Calculated properties

BaSrTi2O6 [P4/mmm], under uniaxial strain of +1.2% in the [100] direction | GGA-PBEsol | strain energy 1.596 meV atom⁻¹ | uniaxial stress σ (positive in tension) 3.428 GPa